MgZn3C4O12 (#148) was studied in r²SCAN, where its rms displacement at 298 K (Mg, c) equals 0.079 Å, its rms displacement at 298 K (Mg, perpendicular to c) equals 0.074 Å, its rms displacement at 298 K (Zn, c) equals 0.084 Å, its rms displacement at 298 K (Zn, perpendicular to c) equals 0.078 Å, its rms displacement at 298 K (C, c) equals 0.076 Å and its rms displacement at 298 K (C, perpendicular to c) equals 0.068 Å.